argutite (GeO2), Sc on the Ge site (Sc_Ge) | DD-RSH-CAM (remark: a further charge may be stable; this method missed its lab check) | highest stable charge: 1 e | lowest stable charge: -1 e
galena (PbS) (Fm-3m), Sb on the Pb site (Sb_Pb) | DD-RSH-CAM (remark: a further charge may be stable; this method missed its lab check) | highest stable charge: 1 e | lowest stable charge: 0.00 e
ordered In0.25Al0.75P (P-43m), Rh on the In site (Rh_In), an ordered alloy | DD-RSH-CAM (remark: a charge may not be stable) | highest stable charge: 2 e | lowest stable charge: -2 e
α-Bi2Se3, Al at an interstitial site (Al_i) | HSE06 (remark: a further charge may be stable; a lower state may be missing; this method missed its lab check) | highest stable charge: 3 e | lowest stable charge: 0.00 e
ordered Mg0.125Zn0.875Se (F-43m), As on the Mg site (As_Mg), an ordered alloy | r²SCAN with HSE06 band edges (remark: a charge may not be stable) | highest stable charge: 2 e
3C-GaP, Be on the Ga site (Be_Ga) | HSE06 (remark: not checked against measurements) | highest stable charge: 0.00 e | lowest stable charge: -1 e
cubic BAs (F-43m), Sr on the B site (Sr_B) | HSE06 (remark: not checked against measurements) | highest stable charge: 1 e | lowest stable charge: -1 e
ordered Mg0.5Zn0.5O (Pmc2_1), Ar at an interstitial site (Ar_i), an ordered alloy | r²SCAN with HSE06 band edges (remark: the carriers may be the host's own; a lower state may be missing; the guest may have taken a host atom's site; a further charge may be stable) | highest stable charge: 2 e
ordered Ga0.875Al0.125As (F-43m), Sb on the Ga site (Sb_Ga), an ordered alloy, on the 4a site with 4 As neighbours at a mean 2.46 Å | HSE06 (remark: a further charge may be stable) | highest stable charge: 2 e | lowest stable charge: 0.00 e
zinc-blende ZnS (F-43m), interstitial B | HSE06 (remark: a lower state may be missing; a further charge may be stable; this method missed its lab check) | highest stable charge: 3 e | lowest stable charge: -1 e
luzonite Ga0.75Al0.25As, Pb on the Ga site (Pb_Ga), an ordered alloy | DD-RSH-CAM (remark: this method missed its lab check) | highest stable charge: 1 e | lowest stable charge: -1 e
ordered Hf0.5Zr0.5O2 (P-1), Re on the Zr site (Re_Zr), an ordered alloy | HSE06 (remark: a further charge may be stable) | highest stable charge: 3 e | lowest stable charge: -5 e
ordered Sc0.125Al0.875N (Cm), K on the Al site (K_Al), an ordered alloy, on the 2a site with 4 N neighbours at a mean 1.91 Å | DD-RSH-CAM (remark: a further charge may be stable) | highest stable charge: 2 e
BiSbTe3 (P2/m), Ru at an interstitial site (Ru_i), an ordered alloy | DD-RSH-CAM (remark: a lower state may be missing; a charge may not be stable; this method missed its lab check) | highest stable charge: 2 e
Al4Sb3As (P-43m), H on As's site, an ordered alloy | r²SCAN+rVV10 with HSE06 band edges | highest stable charge: 2 e
As2Se3 (C2/m), I on the Se site (I_Se), on the 4i site with 3 As neighbours at a mean 2.58 Å | HSE06 (remark: this method missed its lab check) | highest stable charge: 1 e | lowest stable charge: -1 e
ordered ZnSe0.25S0.75 (P-43m), Si on the S site (Si_S), an ordered alloy | HSE06 (remark: a further charge may be stable) | highest stable charge: 4 e | lowest stable charge: -2 e
Ge4Se3S (P-1), Nb on Ge's site, an ordered alloy, on the 2i site with 1 S + 2 Se neighbours at a mean 2.53 Å | DD-RSH-CAM (remark: a charge may not be stable) | highest stable charge: 2 e
B1 PbSe, Gd on the Pb site (Gd_Pb) | r²SCAN+rVV10 with HSE06 band edges (remark: a further charge may be stable; this method missed its lab check) | highest stable charge: 1 e | lowest stable charge: 0.00 e
rhombohedral BaTiO3 (R3m), Ca on the Ba site (Ca_Ba) | DD-RSH-CAM (remark: a further charge may be stable) | highest stable charge: 3 e | lowest stable charge: 0.00 e
4H-SiC, P at an interstitial site (P_i) | DD-RSH-CAM (remark: a lower state may be missing; the guest may have taken a host atom's site; a further charge may be stable; this method missed its lab check) | highest stable charge: 5 e
trigonal LiNbO3, vanadium on the Nb site | HSE06 (remark: a further charge may be stable; the carriers may be the host's own; a charge may not be stable; this method missed its lab check) | highest stable charge: 4 e
Y_Mo with adjacent adsorbed H in monolayer 2H-MoS2 without substrate | HSE06 (remark: a charge is only barely stable) | highest stable charge: 1 e | lowest stable charge: -2 e
Al7BN8 (Cm), Ir on the Al site (Ir_Al), an ordered alloy, on the 4b site with 4 N neighbours at a mean 1.90 Å | HSE06 (remark: a charge may not be stable) | highest stable charge: 3 e
Aurivillius-phase SrBi2Ta2O9 (Cmc21), C on Ta's site | HSE06 (remark: not checked against measurements) | highest stable charge: 3 e | lowest stable charge: -1 e
Mg3CdTe4 (P-43m), Zn on Mg's site, an ordered alloy | DD-RSH-CAM (remark: a charge may not be stable; a further charge may be stable) | highest stable charge: 2 e | lowest stable charge: 0.00 e
MgZn3Se4 (P-43m), Li on Zn's site, an ordered alloy | r²SCAN with HSE06 band edges (remark: a further charge may be stable; this method missed its lab check) | highest stable charge: 0.00 e | lowest stable charge: -1 e
ordered GeSe0.25S0.75 (P-1), Al on the Ge site (Al_Ge), an ordered alloy, on the 2i site with 3 S neighbours at a mean 2.44 Å | DD-RSH-CAM (remark: this method missed its lab check) | highest stable charge: 1 e | lowest stable charge: -1 e
ordered In0.25Al0.75As (P-43m), Sn on the In site (Sn_In), an ordered alloy | DD-RSH-CAM (remark: this method missed its lab check) | highest stable charge: 1 e
ordered Ga0.5Al0.5Sb (P-4m2), Ca on the Ga site (Ca_Ga), an ordered alloy | HSE06 (remark: not checked against measurements) | highest stable charge: 0.00 e | lowest stable charge: -1 e
polar orthorhombic ZrO2, Zn on the Zr site (Zn_Zr) | HSE06 | highest stable charge: 2 e | lowest stable charge: -2 e
zinc-blende GaSb (F-43m), interstitial Fe | r²SCAN+rVV10 with HSE06 band edges (remark: a lower state may be missing; a further charge may be stable) | highest stable charge: 1 e | lowest stable charge: 0.00 e